DFT results

a-InGaZnO4 at a low density of 4.75 g/cm³, O atom (bonded to 2 Ga and 1 Zn; 1.81 Å from the defect) at interstitial H (charge +1; as a hydroxyl; nearest metals Zn at 2.4 Å, Ga at 2.5 Å, Ga at 2.6 Å, In at 2.8 Å and In at 3.0 Å) | r²SCAN (remark: such values missed their lab check; a learned potential made the glass; includes a lasting rearrangement of the glass) | C_Q (e²qQ/h) of ¹⁷O 4.60 MHz | EFG asymmetry parameter η 0.88